Within r²SCAN+rVV10, V_S near the a-Al2O3/1L-MoS2 interface (interface 1, 1.5 Å deep in the monolayer MoS2) (remark: one site in one model; one charge is only metastable; a broken-symmetry spin state; the same calculation in HSE06 missed its lab check) is found to have a transition level above valence band of monolayer MoS2 (-1/-2) of 1.83 eV. V_O near the a-SiO2/1L-MoS2 interface (d = 5.1 Å from interface 1 into a-SiO2, local coordination 2 × Si) was studied in r²SCAN+rVV10 (remark: one site in one model; one charge is only metastable; the same calculation in HSE06 missed its lab check), where its transition level above valence band of monolayer MoS2 (+1/0) equals -0.64 eV. S on O's site near the interface of amorphous HfO2 on monolayer MoS2 (0.9 Å into the amorphous HfO2 from interface 2, at a site bonded to 3 Hf) was studied in HISS (remark: one site in one model; a nearby site is lower; a lower state of another sort isn't counted; includes a wider rearrangement of the stack; the same calculation in HSE06 missed its lab check), where its transition level above valence band of monolayer MoS2 (+2/0) equals 1.64 eV.